Calculations on C$_{4}$H$_{9}$PO$_{4}$S (Pc) with r2SCAN+D3(BJ) yield a conduction-band effective mass of 3.07 m₀.

Calculations on RbLi2BrCl2 (Immm) (-1.6% uniaxial strain along [010]) with DFT-HSE06 yield a conduction-band effective mass of 0.40 m₀.

With rVV10, we obtain for C$_{10}$H$_{14}$O$_{4}$Pt (P$\bar{1}$) (at a pressure of 6 GPa) (remark: doubtful) a conduction-band effective mass of 1.93 m₀.

Calculations on RbNaPb2Sb2 (P3m1) with DFT-r2SCAN yield a conduction-band effective mass of 0.24 m₀.

With DFT-HSE06, we obtain for pyrite-type SnO2 (Pa-3) (+2.25% shear strain between [110] and [001]) a conduction-band effective mass of 0.19 m₀. As measured, unstrained SnO2 (P42/mnm) has an electron mass of 0.3 m_e (density-of-states).

Calculations on Na2MgBr2Cl2 (I4/mmm) with DFT-HSE06 yield a conduction-band effective mass of 0.35 m₀.

Calculations on Ca$_{2}$SiO$_{4}$ (C2S) (P2$_{1}$/m) with DFT-PBEsol yield a conduction-band effective mass of 0.52 m₀.

With mBJ, we obtain for gray selenium ([11$\bar{2}$0]–[0001] shear strain: +1.5%) a conduction-band effective mass of 0.43 m₀.

Calculations on Cd$_{3}$SbCl$_{3}$ (Pm) with DFT-r2SCAN yield a conduction-band effective mass of 0.23 m₀.

With DFT-PBEsol, we obtain for Be2Zn2STe3 (Pmm2) (at 1 GPa) a conduction-band effective mass of 0.35 m₀.

Calculations on scandium silver selenide (ScAgSe$_{2}$) (P$\bar{3}$m1) ((10$\bar{1}$0) plane strained biaxially by +2.25%) with AM05 yield a conduction-band effective mass of 0.43 m₀.

Calculations on rubidium silver mercury selenide (RbAgHgSe$_{2}$) (I$\bar{4}$m2) with DFT-r2SCAN yield a conduction-band effective mass of 0.12 m₀.

With PBEsol+U, we obtain for Cu2HgSiSSe3 (Cm) a conduction-band effective mass of 0.07 m₀.

Calculations on KFeSe2 (C2/c) with DFT-PBEsol (remark: doubtful: the gap is so narrow that the bands may be inverted) yield a conduction-band effective mass of 2.09 m₀.

Calculations on wurtzite CdSe (P63mc) with DFT-PBEsol yield a conduction-band effective mass of 0.05 m₀. As measured, it has an electron mass of 0.13 m_e (at Γ).

With r2SCAN+rVV10, we obtain for H8Mn3P2O12 (P21/c) (remark: not the ground state) a conduction-band effective mass of 0.45 m₀.